{"compound": "ferroelectric Pca2_1 Hf0.5Zr0.5O2(001) film sandwiched between Ti-terminated TiN(111) electrodes under short-circuit conditions", "system": "8 cation planes thick, ordered alloy, rock-salt TiN strained to fit the film, abrupt single-domain model, polarization counted from cubic fluorite, with Al in place of the metal of the electrode's first plane at its top interface, at the bottom electrode", "method": "LDA on r2SCAN+rVV10 geometries", "remark": "the same calculation in r2SCAN+rVV10 missed its lab check; electrons in the film probably pin an interface's barrier; includes any change in the interface's bonding", "change in the electron barrier on polarization switching (pointing away from the electrode minus toward it) [eV]": 0.51}
{"compound": "Mo/o-Hf0.5Zr0.5O2/Mo stack in short circuit ((001)-oriented Pca2_1 film, (110)-oriented metal)", "system": "8 cation planes thick, ordered alloy, bcc Mo strained to fit the film, abrupt single-domain model, polarization counted from cubic fluorite, with W in place of all the outermost cations and 1 O added for each outermost cation at its top interface, at the bottom electrode", "method": "PBEsol on r2SCAN+rVV10 geometries", "remark": "the same calculation in r2SCAN+rVV10 missed its lab check; includes any change in the interface's bonding", "change in the electron barrier on polarization switching (pointing away from the electrode minus toward it) [eV]": 0.14}
{"compound": "W/o-Hf0.5Zr0.5O2/W stack in short circuit ((001)-oriented Pca2_1 film, (110)-oriented metal)", "system": "8 cation planes thick, ordered alloy, bcc W strained to fit the film, abrupt single-domain model, polarization counted from cubic fluorite, with Mo in place of the metal of the electrode's first plane at its top interface, at the top electrode", "method": "TASK on r2SCAN+rVV10 geometries", "remark": "the same calculation in r2SCAN+rVV10 missed its lab check; includes any change in the interface's bonding", "change in the electron barrier on polarization switching (pointing away from the electrode minus toward it) [eV]": 0.02}
{"compound": "Mo/o-ZrO2/Mo stack in short circuit ((001)-oriented Pca2_1 film, (110)-oriented metal)", "system": "8 cation planes thick, bcc Mo strained to fit the film, abrupt single-domain model, polarization counted from cubic fluorite, with 1/2 F added for each outermost cation at its top interface, at the top electrode", "method": "TASK on r2SCAN+rVV10 geometries", "remark": "the same calculation in r2SCAN+rVV10 missed its lab check; includes any change in the interface's bonding", "change in the electron barrier on polarization switching (pointing away from the electrode minus toward it) [eV]": -0.08}
{"compound": "short-circuited Ir(111)/Hf0.5Zr0.5O2(111)/Ir(111) capacitor with the film in the ferroelectric Pca2_1 phase", "system": "6 cation planes thick, ordered alloy, fcc Ir strained to fit the film, abrupt single-domain model, polarization counted from cubic fluorite, with 1 O removed for each outermost cation at its top interface, at the top electrode", "method": "PBEsol with a finer k-mesh on r2SCAN+rVV10 geometries", "remark": "the same calculation in r2SCAN+rVV10 missed its lab check; includes any change in the interface's bonding", "change in the electron barrier on polarization switching (pointing away from the electrode minus toward it) [eV]": 0.23}
{"compound": "ferroelectric Pca2_1 Hf0.5Zr0.5O2(001) film sandwiched between O-terminated RuO2(100) electrodes under short-circuit conditions", "system": "8 cation planes thick, ordered alloy, rutile RuO2 strained to fit the film, abrupt single-domain model, polarization counted from cubic fluorite, with 1/2 N added for each outermost cation at its top interface, at the top electrode", "method": "PBEsol with a finer k-mesh on r2SCAN+rVV10 geometries", "remark": "the same calculation in r2SCAN+rVV10 missed its lab check; sensitive to spin; includes any change in the interface's bonding", "change in the electron barrier on polarization switching (pointing away from the electrode minus toward it) [eV]": 0.02}